We ran r²SCAN+U on ordered CuGa0.25Al1.75O4 (P2/m) and found that its shear modulus is 92 GPa and its elastic modulus (E) is 240 GPa.
We ran r2SCAN on BaNb2V2O11 (R-3m) and found that its shear modulus is 42 GPa and its elastic modulus (E) is 109 GPa.